First-principles data

Crystal & Symmetry & Case & Theory & Remark & Result \\
\hline
hydroxylated anatase TiO2(001), with 4.7 terminal OH per nm² & - & Ga atom (in C2H6Ga; bonded to 2 C, and to 2 O of the surface) of the adsorbed product of the step O-H* + GaMe3 → O-GaMe2* + CH4, coverage 0.78 per nm² & r2SCAN on r2SCAN+rVV10 geometries & the real surface's full reconstruction is left out; the product may have lower forms & Bader charge of Ga (ground state) 1.47 e; Bader charge of Ga (with the core hole, counting its charge) 1.79 e; adsorbate's gain of Bader electrons with the core hole (which overstates the charge transfer) 0.24 \\
excess Ga atom in non-crystalline Y$_{2}$O$_{3}$ & - & charge +3, mean over cells & DFT-r2SCAN & a learned potential made the glass & Bader charge of Ga (at the start of migration) 1.92 e; net spin moment (at the start of migration) 0.0 μB; distance from Ga to its nearest atom (at the start of migration) 1.90 Å; strain energy of the glass (at the start of migration) 6.17 eV \\
amorphous InGaZnO4 with 6.9 OH per nm² & - & surface Ga atom (bonded to 3 O, and to N of the adsorbate; 1.2 Å below the adsorbate-free surface's top heavy atom) beside the adsorbed product of the step O-Ti(NMe2)3* + H2O → O-Ti(NMe2)2(OH)* + HNMe2 (earlier: Ti(NMe2)4 binds at O-H and loses NMe2 as HNMe2), coverage 0.86 per nm² & r2SCAN on r2SCAN+rVV10 geometries & one small patch, and a learned potential made the glass; the surface is metastable, as it has a lower form; the product may have lower forms & Bader charge of Ga (ground state) 1.83 e; Bader charge of Ga (with the core hole, counting its charge) 2.20 e \\
monoclinic Ga$_{2}$O$_{3}$ & - & Cl atom occupying an O lattice site paired with a S atom occupying an O lattice site (Cl$_{O}$–S$_{O}$), charge +1, on the O site with 3 Ga at 1.84 to 1.94 Å & DFT-r2SCAN & - & Bader charge of Ga (one atom 1.8 Å from the defect's centre) 1.86 e; Bader charge of O (one atom 2.4 Å from the defect's centre) -1.30 e; Bader charge of O (one atom 2.5 Å from the defect's centre) -1.29 e; Bader charge of Ga (one atom 2.6 Å from the defect's centre, the lower in value of 2 sorts there) 1.78 e; Bader charge of Ga (one atom 2.6 Å from the defect's centre, the higher in value of 2 sorts there) 1.91 e; Bader charge of O (mean over 2 atoms 2.8 Å from the defect's centre) -1.28 e \\
clean Co(0001) surface & - & Ga atom (bonded to 3 C, and to 3 Co of the surface) of intact adsorbed GaMe3, coverage 1.19 per nm² & r2SCAN on r2SCAN+rVV10 geometries & at best metastable, as a reacted form is lower & Bader charge of Ga (ground state) 1.01 e; Bader charge of Ga (with the core hole, counting its charge) 1.06 e; adsorbate's gain of Bader electrons with the core hole (which overstates the charge transfer) 0.79 \\
wurtzite GaN & P6$_{3}$mc & P atom occupying a N lattice site paired with interstitial Be (P$_{N}$–Be$_{i}$), charge +2 & DFT-r2SCAN & - & Bader charge of Ga (mean over 2 atoms 1.9 Å from the defect's centre) 1.41 e; Bader charge of N (mean over 2 atoms 2.1 Å from the defect's centre) -1.84 e; Bader charge of Ga (one atom 2.5 Å from the defect's centre) 1.59 e; Bader charge of N (mean over 2 atoms 2.8 Å from the defect's centre) -1.60 e; Bader charge of Ga (one atom 2.9 Å from the defect's centre) 1.60 e; Bader charge of N (one atom 2.9 Å from the defect's centre) -1.84 e \\